Computed values

Ge2O6TaY in P4/mmm
functional: HSE06@PBE
calculated band-gap energy: 1.98 eV

C2TiZr in R-3m
functional: MS2
calculated band-gap energy: 0.00 eV

Ba2PSbSe6 in Fm-3m
functional: MACE-MPA-0 (machine-learned potential)
wavenumber of the lowest-lying optical phonon at the Brillouin zone centre (negative if imaginary): -150.2 1/cm

HfZn3 in Pm-3m
functional: PBEsol
calculated band-gap energy: 0.00 eV

CoFe2Ni2Pt3 in Pmm2
functional: MACE-MPA-0 (machine-learned potential)
bulk elastic modulus: 216 GPa

Mo2Se7TeW2 in Pm
functional: optB88-vdW
enthalpy of formation: -0.53 eV per atom

C3NbV2 in P-3m1
functional: MACE-MPA-0 (machine-learned potential)
wavenumber of the lowest-lying optical phonon at the Brillouin zone centre (negative if imaginary): 153.6 1/cm

Cd5S3Se2 in Cm, (001) plane strained biaxially by -3%
functional: r²SCAN
conduction-band effective mass: 0.12 m_0